DFT results

| Crystal | Case | Method | Remark | Result |
|---|---|---|---|---|
| amorphous Ga-Zn mixed oxide with a molar Ga-to-Zn ratio of 1:5 | O atom (neighbours Zn at 1.92 Å (which has 4 O), Zn at 1.93 Å (3 O), Zn at 2.00 Å (4 O), Zn at 2.03 Å (3 O); 2.46 Å from the defect) at an O vacancy holding one H (charge +1; as H on metal; the missing O was bonded to 4 Zn; nearest metals Zn at 1.7 Å, Zn at 2.1 Å, Zn at 2.7 Å, Zn at 2.7 Å and Ga at 3.2 Å) | LAK ΔSCF on r²SCAN geometries | not checked against measurements; a learned potential made the glass; without the cell's charged background, about 0.2 eV higher per unit of positive charge | O 1s core-level shift (CLS) from the mean O binding energy in the pristine film 0.40 eV |
| clean (10-10) surface of wurtzite ZnO | O atom (in MoO2; bonded to Mo, and to Zn of the surface; one of 2 alike) of the adsorbed product of the step MoO2Cl* → MoO2* + Cl* (earlier: MoO2Cl2 dissociates at its bond to Cl), surface coverage 0.75 nm⁻² | r²SCAN ΔSCF on r²SCAN+rVV10 geometries | not checked against measurements; the product may have lower forms | O 1s BE shift (reference: O attached to Mo in MoO2Cl2 vapor) -3.20 eV; O 1s BE shift, initial-state part (reference: O bonded to Mo in gas-phase MoO2Cl2) -1.78 eV; final-state effect on the O 1s core-electron binding energy shift from O bonded to Mo in gaseous MoO2Cl2 -1.42 eV |
| amorphous form of InGaZnO4 | O atom (neighbours Ga at 1.97 Å (which has 5 O), Zn at 2.11 Å (5 O), In at 2.16 Å (5 O), In at 2.33 Å (4 O); 3.54 Å from the defect) at an O vacancy (charge 0; the missing O was bonded to 2 In, 1 Ga and 1 Zn; nearest metals In at 1.9 Å, Zn at 2.0 Å, Ga at 2.0 Å, In at 2.1 Å and Zn at 3.3 Å) | r²SCAN ΔSCF | not checked against measurements; a learned potential made the glass | O 1s core-level shift (CLS) from the mean O binding energy in the pristine film 0.29 eV |
| amorphous Al2O3 on amorphous Si3N4 | O atom (bonded to 1 Si at 1.66 Å and 1 Al at 1.82 Å with an angle of 129°; 1.1 Å into the amorphous Si3N4 from the interface) in a stack | PBEsol ΔSCF on HSE06 geometries | atoms' shifts narrowly missed their lab check; one small model of the interface; the band offset between the layers probably has the wrong sign | oxygen 1s binding energy minus its average over the interior of the amorphous Al2O3 layer -1.35 eV; initial-state shift ΔE_B of the O 1s level relative to its mean in the interior of the amorphous Al2O3 -0.87 eV; O 1s final-state shift vs. the mean BE inside the a-Al2O3 layer -0.48 eV |
| amorphous Ga-Zn mixed oxide with a molar Ga-to-Zn ratio of 5:1 | O atom (neighbours Ga at 1.88 Å (which has 4 O), Ga at 1.98 Å (4 O), Ga at 2.05 Å (5 O), Zn at 2.15 Å (4 O); 3.74 Å from the defect) at an O vacancy holding one H (charge -1; as H on metal; the missing O was bonded to 3 Ga; nearest metals Ga at 1.3 Å, Ga at 2.0 Å, Ga at 2.4 Å, Ga at 3.0 Å and Ga at 3.5 Å) | LAK ΔSCF on r²SCAN geometries | not checked against measurements; a learned potential made the glass; metals trap two of the electrons, and in HSE06 such forms are almost never as stable as charge +1; without the cell's charged background, about 0.2 eV higher per unit of positive charge | O 1s core-level shift (CLS) from the mean O binding energy in the pristine film 0.25 eV |
| amorphous SiO2 with 4.1 OH per nm² | O atom (in CH3O3S; bonded to S, and to Si of the surface) of the adsorbed product of the step OH* + MeSO3H → O3SMe* + H2O, coverage 0.69 per nm² | PBEsol ΔSCF on r²SCAN+rVV10 geometries | not checked against measurements; one small patch, and a learned potential made the glass; the surface is metastable, as it has a lower form; the product may have lower forms | O 1s XPS chemical shift from O bound to S in gas-phase methanesulfonic acid (MSA) 0.90 eV |
| Mo(110) with half a monolayer of O adsorbed at three-fold hollows in a (2×1) pattern | O atom (bonded to C) of intact adsorbed tricarbonyl(2,3-dimethylbutadiene)ruthenium, surface coverage 0.89 nm⁻² | r²SCAN ΔSCF on r²SCAN+rVV10 geometries | not checked against measurements; at best metastable, as a reacted form is lower | O 1s XPS chemical shift with respect to O bound to C in gas-phase Ru(DMBD)(CO)3, aligned to the vacuum level by adding the adsorbate-free surface's work function -1.25 eV; initial-state part of the O 1s shift (relative to O bonded to C in gaseous Ru(dmbd)(CO)3, after adding the adsorbate-free surface's work function) 0.72 eV; final-state (screening) part of the O 1s shift (relative to O bonded to C in gaseous Ru(dmbd)(CO)3, after adding the adsorbate-free surface's work function) -1.97 eV |
| monoclinic HfO2 | Sn-for-Hf substitution next to a Sn-for-Hf substitution, charge 0, atom: O with 2 Sn at 2.04 to 2.11 Å and 1 Hf at 2.07 Å, 2.0 Å from the defect | r²SCAN ΔSCF | such values missed their lab check | O 1s BE shift referenced to the same crystallographic site in the pristine host 0.08 eV; O 1s core-level shift with respect to the site-averaged pristine bulk value -0.17 eV; initial-state contribution to the O 1s core-level shift relative to the same site in the perfect crystal 0.18 eV; final-state term of the O 1s CLS (referenced to the equivalent site in the defect-free bulk) -0.10 eV |
| amorphous In-Ga-Zn-O (In:Ga:Zn = 4:2:3) | O atom (of a hydroxyl; neighbours In at 2.11 Å (which has 6 O), In at 2.24 Å (6 O); H at 0.983 Å; 0.98 Å from the defect) at interstitial H (charge -1; as a hydroxyl; nearest metals In at 2.4 Å, In at 2.5 Å, Ga at 2.9 Å, Ga at 2.9 Å and In at 3.1 Å) | r²SCAN ΔSCF | a learned potential made the glass; it may ionize in a larger cell; metals trap two of the electrons, and in HSE06 such forms are almost never as stable as charge +1; includes a lasting rearrangement of the glass; without the cell's charged background, about 0.2 eV higher per unit of positive charge | O 1s core-level shift (CLS) from the mean O binding energy in the pristine film 0.59 eV |
| amorphous In-Ga-Zn oxide (In:Ga:Zn = 10:1:1) | O atom (neighbours Zn at 1.94 Å (which has 4 O), Ga at 1.99 Å (5 O), In at 2.19 Å (6 O), In at 2.37 Å (6 O); 1.52 Å from the defect) at an O vacancy (charge +2; the missing O was bonded to 3 In and 1 Zn; nearest metals Zn at 2.1 Å, In at 2.2 Å, In at 2.3 Å, In at 2.3 Å and Ga at 3.4 Å) | HSE06 ΔSCF on r²SCAN geometries | not checked against measurements; a learned potential made the glass; without the cell's charged background, about 0.2 eV higher per unit of positive charge | O 1s core-level shift (CLS) from the mean O binding energy in the pristine film 0.31 eV |
| amorphous In-Ga-Zn oxide (In:Ga:Zn = 5:1:3) | O atom (neighbours Ga at 1.87 Å (which has 4 O), Zn at 1.88 Å (3 O), Zn at 1.91 Å (4 O); 2.86 Å from the defect) at an O vacancy (charge +2; the missing O was bonded to 2 In and 2 Zn; nearest metals In at 2.4 Å, Zn at 2.5 Å, Zn at 2.5 Å, In at 2.7 Å and Zn at 3.0 Å) | r²SCAN ΔSCF | not checked against measurements; a learned potential made the glass; without the cell's charged background, about 0.2 eV higher per unit of positive charge | O 1s core-level shift (CLS) from the mean O binding energy in the pristine film 0.38 eV |
| amorphous InGa3Zn2O8 with an amorphous Al2O3 overlayer | O atom (bonded to 1 Al at 1.74 Å, 1 Ga at 1.85 Å and 1 Zn at 2.01 Å; 4.0 Å from the defect's centre; 1.1 Å into the amorphous InGa3Zn2O8 from the interface) at an O vacancy with added 2 H (charge +4; 1.1 Å into the amorphous Al2O3 from the interface) in a stack | HSE06 ΔSCF | atoms' shifts narrowly missed their lab check; one small model of the interface; includes a wider rearrangement of the stack; atoms move off their sites; the passivant doesn't stay bonded at the defect | E_B(O 1s, with defect) − E_B(O 1s, same atom without defect) 1.16 eV |
| HfO2/nitrided SiO2 on Si(001) | O atom (bonded to 2 Si at 1.65 to 1.66 Å with an angle of 142°; 1.7 Å from the defect's centre; 0.1 Å into the amorphous SiO2 from the Si/SiO2 interface at the channel's upper face) at a Si dangling bond (backed by two Si and one O) (charge 0; spin moment 1 μB; 0.4 Å into the Si from the Si/SiO2 interface at the channel's upper face) in a stack | r²SCAN ΔSCF on HSE06 geometries | atoms' shifts narrowly missed their lab check; one small model of the interface; the mean of any spin-split line | E_B(O 1s, with defect) − E_B(O 1s, same atom without defect) -0.07 eV |
| rhombohedral perovskite AlLaO3 | N-for-O substitution, charge -1, atom: O with 2 Al at 1.89 to 1.92 Å and 4 La at 2.52 to 2.84 Å, 3.8 Å from the defect | PBEsol ΔSCF on r²SCAN geometries | such values missed their lab check | O 1s core-level shift (CLS) referenced to the ideal bulk crystal -0.17 eV |
| amorphous In-Ga-Zn-O (In:Ga:Zn = 1:3:2) | O atom (neighbours Ga at 1.85 Å (which has 4 O), Ga at 1.93 Å (4 O), Ga at 2.05 Å (5 O)), defect-free, melt-quenched sample 2 | HSE06 ΔSCF on r²SCAN geometries | not checked against measurements; a learned potential made the glass | O 1s core-level shift (CLS) from the mean O binding energy in the pristine film 0.45 eV |
| hydroxylated anatase TiO2(001) surface (4.7 terminal OH/nm²) | O atom (in ClMoO2; bonded to Mo; accepting an H bond from O) of the adsorbed product of the step O-H* + MoO2Cl2 → O-MoO2Cl* + HCl, surface coverage 0.78 nm⁻² | HSE06 ΔSCF on r²SCAN+rVV10 geometries | not checked against measurements; the real surface's full reconstruction is left out; the product may have lower forms | O 1s BE shift (reference: O attached to Mo in MoO2Cl2 vapor) -1.31 eV |
| amorphous In-Ga-Zn-O (In:Ga:Zn = 2:1:1) | O atom (neighbours Ga at 1.88 Å (which has 5 O), Zn at 1.95 Å (5 O), In at 2.06 Å (5 O)), defect-free, melt-quenched sample 2 | HSE06 ΔSCF on r²SCAN geometries | not checked against measurements; a learned potential made the glass | O 1s core-level shift (CLS) from the mean O binding energy in the pristine film -0.60 eV |
| amorphous In-Ga-Zn-O (In:Ga:Zn = 3:1:2) | O atom (neighbours Zn at 1.87 Å (which has 3 O), Ga at 1.87 Å (5 O), In at 2.08 Å (5 O); 2.66 Å from the defect) at an O vacancy holding one H (charge +1; as H on metal; the missing O was bonded to 3 In and 1 Zn; nearest metals Zn at 2.0 Å, In at 2.2 Å, In at 2.5 Å, In at 2.5 Å and In at 3.6 Å) | r²SCAN ΔSCF | not checked against measurements; a learned potential made the glass; without the cell's charged background, about 0.2 eV higher per unit of positive charge | O 1s core-level shift (CLS) from the mean O binding energy in the pristine film 0.07 eV |
| amorphous In-Ga-Zn-O (In:Ga:Zn = 2:1:2) | O atom (neighbours Zn at 1.91 Å (which has 4 O), In at 2.14 Å (5 O), In at 2.21 Å (6 O), Zn at 2.24 Å (5 O)), defect-free, melt-quenched sample 2 | r²SCAN ΔSCF | not checked against measurements; a learned potential made the glass | O 1s core-level shift (CLS) from the mean O binding energy in the pristine film -0.45 eV |
| amorphous form of Ga2O3 | O atom (of a hydroxyl; neighbours Ga at 1.86 Å (which has 4 O), Ga at 1.96 Å (5 O); H at 0.994 Å; 0.99 Å from the defect) at interstitial H (charge +1; as a hydroxyl; nearest metals Ga at 2.4 Å, Ga at 2.5 Å, Ga at 2.6 Å, Ga at 2.7 Å and Ga at 3.2 Å) | r²SCAN ΔSCF | a learned potential made the glass; without the cell's charged background, about 0.2 eV higher per unit of positive charge | O 1s core-level shift (CLS) from the mean O binding energy in the pristine film 1.42 eV |
| Si(100)-2×1 surface saturated with H–Si–Si–OH dimers, all oriented the same way within a row | O atom (in MoO2; bonded to Mo; one of 2 alike) of the adsorbed product of the step O-H* + O-MoO2Cl* → (O)2MoO2* + HCl (earlier: MoO2Cl2 binds at O-H and loses Cl as HCl), surface coverage 0.85 nm⁻² | HSE06 ΔSCF on r²SCAN+rVV10 geometries | not checked against measurements; the product may have lower forms; less sure, as electrons probably drifted into a level that the hole pulls down | O 1s BE shift (reference: O attached to Mo in MoO2Cl2 vapor) -3.17 eV |
| Al2O3 layer on the (0001) surface of GaN | O atom (bonded to 3 Al at 1.71 to 1.93 Å; 3.0 Å from the defect's centre; 2.9 Å into the amorphous Al2O3 from the interface at the N face (000-1) of GaN) at interstitial H (charge -1; 5.0 Å into the amorphous Al2O3 from the interface at the N face (000-1) of GaN) in a stack | HSE06 ΔSCF | atoms' shifts narrowly missed their lab check; one small model of the interface; the glass has partly ordered | E_B(O 1s, with defect) − E_B(O 1s, same atom without defect) -0.29 eV |
| SiO2 on 4H-SiC(0001) and (000-1) | O atom (bonded to 2 Si at 1.67 to 1.68 Å with an angle of 120°; 5.9 Å from the defect's centre; 1.0 Å into the amorphous SiO2 from the interface at the Si face (0001) of 4H-SiC) at interstitial H (charge -1; 4.7 Å into the amorphous SiO2 from the interface at the C face (000-1) of 4H-SiC) in a stack | PBEsol ΔSCF on HSE06 geometries | atoms' shifts narrowly missed their lab check; one small model of the interface | E_B(O 1s, with defect) − E_B(O 1s, same atom without defect) -0.50 eV; initial-state O 1s binding energy shift relative to the same atom in the defect-free structure -0.50 eV; final-state term of ΔE_B(O 1s) relative to the same atom in the defect-free model 0.00 eV |
| orthorhombic Hf0.5Zr0.5O2(100) on amorphous SiO2 | O atom (bonded to 2 Si at 1.67 to 1.70 Å, 1 Zr at 2.48 Å and 1 Hf at 2.53 Å; 0.3 Å into the amorphous SiO2 from the interface) in a stack | PBEsol ΔSCF on HSE06 geometries | atoms' shifts narrowly missed their lab check; one small model of the interface; the alloy is an ordered stand-in; includes this model's interface dipole | ΔBE(O 1s) vs. the o-Hf0.5Zr0.5O2 interior mean 2.43 eV; initial-state part of the O 1s shift (relative to the mean line inside the orthorhombic Hf0.5Zr0.5O2) 1.43 eV; final-state (screening) part of the O 1s shift (relative to the mean line inside the orthorhombic Hf0.5Zr0.5O2) 1.00 eV |
| clean W(110) surface | O atom (in CO; bonded to C) of reacted tricarbonyl(2,3-dimethylbutadiene)ruthenium (split into C8H10O2Ru (on W) and CO (on W)), surface coverage 0.88 nm⁻² | PBEsol ΔSCF on r²SCAN+rVV10 geometries | not checked against measurements; other products may be lower | O 1s XPS chemical shift with respect to O bound to C in gas-phase Ru(DMBD)(CO)3, aligned to the vacuum level by adding the adsorbate-free surface's work function -3.14 eV |
| clean (110) surface of RuAl | O atom (in C6H15O3Si; bonded to C and Si, and to Ru of the surface) of reacted Si(OEt)4 (split into C6H15O3Si (on Al and Ru) and C2H5O (on Al and Ru)), surface coverage 1.00 nm⁻² | RPBE ΔSCF on r²SCAN+rVV10 geometries | not checked against measurements; other products may be lower | core-level O 1s binding-energy shift (relative to O bonded to C and Si in gaseous Si(OEt)4, after adding the adsorbate-free surface's work function) -0.70 eV |
| SiO2-covered Si(001) (model #2) | O atom (bonded to 2 Si at 1.62 to 1.64 Å with an angle of 145°; 3.4 Å from the defect's centre; 1.4 Å into the amorphous SiO2 from the interface) at a Si dangling bond (backed by three Si, a model of the Pb1 centre) (charge 0; spin moment 1 μB; 1.1 Å into the Si from the interface) in a stack | HSE06 ΔSCF | atoms' shifts narrowly missed their lab check; one small model of the interface; the mean of any spin-split line | O 1s CLS vs. mean BE inside defect-free a-SiO2 -0.35 eV |
| amorphous HfO2 on amorphous InGa3Zn2O8 | O atom (bonded to 2 Hf at 1.96 to 2.14 Å, 1 Ga at 2.30 Å and 1 In at 2.44 Å; 0.3 Å into the amorphous InGa3Zn2O8 from the interface) in a stack | PBEsol ΔSCF on HSE06 geometries | atoms' shifts narrowly missed their lab check; one small model of the interface | oxygen 1s binding energy minus its average over the interior of the amorphous InGa3Zn2O8 layer -0.90 eV; initial-state shift ΔE_B of the O 1s level relative to its mean in the interior of the amorphous InGa3Zn2O8 -0.90 eV; O 1s final-state shift vs. the mean BE inside the a-InGa3Zn2O8 layer 0.00 eV |
| bixbyite In2O3 | Si-for-In substitution next to an O vacancy defect, charge +3, on the In site with 6 O at 2.13 to 2.23 Å, atom: O with 1 Si at 1.66 Å and 3 In at 2.38 to 2.43 Å, 1.7 Å from the defect | PBEsol ΔSCF on r²SCAN geometries | such values missed their lab check | O 1s core-level shift (CLS) referenced to the ideal bulk crystal 1.58 eV |
| amorphous InGaZn4O7 with an amorphous Al2O3 overlayer | O atom (bonded to 4 Zn at 1.94 to 2.03 Å; 1.8 Å into the amorphous InGaZn4O7 from the interface) in a stack | PBEsol ΔSCF on HSE06 geometries | atoms' shifts narrowly missed their lab check; one small model of the interface | oxygen 1s binding energy minus its average over the interior of the amorphous InGaZn4O7 layer 0.98 eV; initial-state shift ΔE_B of the O 1s level relative to its mean in the interior of the amorphous InGaZn4O7 0.86 eV; O 1s final-state shift vs. the mean BE inside the a-InGaZn4O7 layer 0.12 eV |
| amorphous In-Ga-Zn-O (In:Ga:Zn = 2:3:1) | O atom (neighbours Ga at 1.81 Å (which has 4 O), Ga at 1.87 Å (3 O), In at 2.24 Å (5 O); 2.45 Å from the defect) at an O vacancy holding one H (charge +1; as H on metal; the missing O was bonded to 2 In and 1 Ga; nearest metals Ga at 1.7 Å, In at 2.1 Å, In at 3.3 Å, In at 3.5 Å and Ga at 3.6 Å) | r²SCAN ΔSCF | not checked against measurements; a learned potential made the glass; without the cell's charged background, about 0.2 eV higher per unit of positive charge | O 1s core-level shift (CLS) from the mean O binding energy in the pristine film 0.40 eV |
| amorphous In-Ga-Zn oxide (In:Ga:Zn = 5:1:6) | O atom (neighbours Ga at 1.82 Å (which has 4 O), Zn at 1.90 Å (4 O), In at 2.16 Å (5 O); 2.71 Å from the defect) at interstitial H (charge -1; as H on metal; nearest metals Zn at 1.7 Å, Zn at 1.7 Å, Ga at 2.8 Å, Zn at 3.0 Å and In at 3.1 Å) | r²SCAN ΔSCF | not checked against measurements; a learned potential made the glass; usually not the lowest form at this charge; without the cell's charged background, about 0.2 eV higher per unit of positive charge | O 1s core-level shift (CLS) from the mean O binding energy in the pristine film -0.25 eV |